First-principles data

DFT (PBEsol) run on CsCl-type cobalt monosilicide, In substitutional on Co (In_Co), x_In = 6.25% finished: length of lattice vector a = 2.796 Å, average distance from the dopant site to its 8 nearest neighbors = 2.604 Å, change in average atomic volume = 4.636 %